SnBeCu$_{2}$Te$_{4}$ in I$\bar{4}$; phonons at Γ and the response to a field (r2SCAN+rVV10); static relative permittivity supplied to AMSET: 14.7; effective energy of the polar optical phonons: 23 meV
SnAl$_{4}$Sb$_{2}$Se in I$\bar{4}$2m; phonons at Γ and the response to a field (r2SCAN+rVV10); static relative permittivity supplied to AMSET: 12.8; effective energy of the polar optical phonons: 35 meV
AlCd$_{2}$CuS$_{4}$ in I$\bar{4}$; phonons at Γ and the response to a field (r2SCAN); static relative permittivity supplied to AMSET: 8.9; effective energy of the polar optical phonons: 35 meV
aluminum tantalate (AlTaO$_{4}$) in C2/m; phonons at Γ and the response to a field (r2SCAN); static relative permittivity supplied to AMSET: 11.1; effective energy of the polar optical phonons: 88 meV
BiSr$_{4}$NTe in I4mm; phonons at Γ and the response to a field (r2SCAN+rVV10); static relative permittivity supplied to AMSET: 17.6; effective energy of the polar optical phonons: 24 meV
Zn$_{3}$Cu$_{2}$Sb$_{4}$O$_{16}$ in P1; phonons at Γ and the response to a field (r2SCAN+U); static relative permittivity supplied to AMSET: 13.5; effective energy of the polar optical phonons: 42 meV
InScO$_{3}$ in P6$_{3}$cm; phonons at Γ and the response to a field (r2SCAN); static relative permittivity supplied to AMSET: 20.6; effective energy of the polar optical phonons: 65 meV
stannum indium sulfide (In$_{4}$SnS$_{8}$) in R3m; phonons at Γ and the response to a field (r2SCAN+rVV10); static relative permittivity supplied to AMSET: 12.4; effective energy of the polar optical phonons: 36 meV